{"compound": "BaYCu2Si2", "space_group": "P-3m1", "method": "PET-OMat-S (machine-learned potential)", "C44 [GPa]": 31.72, "Voigt-Reuss-Hill Poisson ratio ν_VRH": 0.329, "longitudinal wave velocity of the polycrystalline aggregate [km s⁻¹]": 4.215, "vt (polycrystal) [km s⁻¹]": 2.130, "θD from elastic constants [K]": 254.8}
{"compound": "AsP₂Sb₃Sr₂", "space_group": "P1, no. 1", "method": "HSE06", "calculated minimum direct band gap [eV]": 0.856}
{"compound": "CoGeV", "space_group": "Pnma, no. 62", "system": "(100) in-plane biaxial strain of +1%", "method": "PET-OMAD-S (machine-learned potential)", "atomic volume [A^3/atom]": 13}
{"compound": "CuRh₈", "space_group": "I4/mmm, no. 139", "system": "P = 4 GPa", "method": "PET-MAD-S 1.6 (machine-learned potential)", "atomic volume [A^3/atom]": 13}
{"compound": "SnTe₄Y₂", "space_group": "Cm, no. 8", "method": "PET-OMat-S (machine-learned potential)", "formation energy from the elements [eV atom⁻¹]": -1.1}
{"compound": "ordered Cd₀.₄Hg₀.₆Te", "space_group": "I-4m2, no. 119", "method": "PBEsol", "Voigt–Reuss–Hill shear modulus [GPa]": 13.86, "E_VRH [GPa]": 37.44, "C11 [GPa]": 64.98, "C12 [GPa]": 24.70, "C13 [GPa]": 36.03, "C33 [GPa]": 51.18}
{"compound": "monoclinic Ag₂CO₃", "system": "[001] axis strained by +2%, remaining dimensions unchanged", "method": "r2SCAN", "remark": "doubtful", "hole effective mass (harmonic mean over directions) [m_0]": 1.173}
{"compound": "Cd₅O₁₂V₄", "space_group": "C2/c, no. 15", "system": "in the V₄Mn₅O₁₂ lattice", "method": "LDA", "mean density of states in a window of roughly ±0.4 eV centred on EF [states/eV per atom]": 0.570, "spin polarization P close to the Fermi level [%]": 81.35, "largest atomic spin magnetic moment [Bohr magnetons]": 1.592}